A (010) slab of Cs2Se (caesium selenide) (thickness of about 10 Å, with substitution of the outermost Cs by Rb) was studied in MS-B86bl, where its EA equals 0.8 eV.
LiFeO3 (space group R-3, #148) was studied in PBEsol, where its maximum atom-resolved spin moment equals 2.100 Bohr magnetons.
The (0 0 1) surface plane of Co2Ge (dicobalt germanide) (space group P4/nmm, #129) (5.8 Å thick film) was studied in rev-vdW-DF2, where its vacuum work function equals 4.8 eV.
Within HSE06, a neutral Mg interstitial in MgCd6Te7 (space group Imm2, #44) (supercell of 28 atoms) is found to have a calculated widest band gap in the vicinity of the Fermi level of 0.866 eV and a calculated gap between the highest occupied and lowest unoccupied levels of 0.866 eV.
Within HSE06+D3(BJ), TaSn3S2Se6 (space group P2/m, #10) is found to have a calculated band gap of 0.0 eV.
Ag2AuIn (space group P3m1, #156) was studied in PBEsol (remark: doubtful), where its average DOS within approximately ±0.2 eV of the Fermi level equals 0.253 states/eV per atom and its Fermi-surface average of v_F equals 11.30 10⁵ m/s.
Within HSE06, CrWCN(11-20) (space group P3m1, #156) (5.6 Å thick film) is found to have an average DOS within approximately ±0.2 eV of the Fermi level of 0.239 states/eV per atom.
The (1 1 0) surface plane of BaBiBO4 (barium bismuth oxyborate) (space group C2/m, #12) (9.5 Å thick film) was studied in r²SCAN+D3(BJ)-ATM, where its VBM depth below vacuum equals 5.4 eV.
Sr6Ga9Al13Zn2 (space group C222, #21) (long dopant–dopant distance) was studied in HSE06, where its average DOS within approximately ±0.4 eV of the Fermi level equals 0.199 states/eV per atom.
A sheet of SnGeSe3 (space group P21/c) (1 layer) was studied in r²SCAN+rVV10, where its VBM depth below vacuum equals 5.5 eV.
Within r2SCAN, Ni-site Co (9-fold site) in Hf2TiPt2Ni2As4 (space group Pm, #6) (1 of 6 replaced) is found to have a lattice parameter a of 6.400 Å, a length of lattice vector b of 3.828 Å, a lattice parameter c of 7.384 Å, a ⟨d⟩ from the doped site to its 9 NNs of 2.559 Å and a relative variation of the volume per atom of -0.211 %.
The neutral Rh vacancy (4-fold site) in CaRh2Ge2 (space group P4/nmm, #129) (30-atom cell, chemical potentials of the pure elements) was studied in PBEsol, where its formation enthalpy equals 1.8 eV.
A (11-20) slab of BaZnGe (thickness of about 9 Å, with substitution of the outermost Ba by La) was studied in optB88-vdW, where its average DOS within approximately ±0.2 eV of the Fermi level equals 0.714 states/eV per atom.
LaAuGe(11-20) (space group P-6m2, #187) (4.4 Å thick film) was studied in r²SCAN+SOC, where its vacuum work function equals 3.7 eV.
Within PET-MAD-S 1.6 (machine-learned potential), Ag-site Cd in Fr3Ag3Sb2 (space group R-3m, #166) (1 of 12 replaced) is found to have a substitution energy of 0.1 eV.
La2YIn3Te6(0 1 0) (space group C2/m, #12) (13.3 Å thick film) was studied in PBEsol, where its E_surf equals 0.5 J m⁻².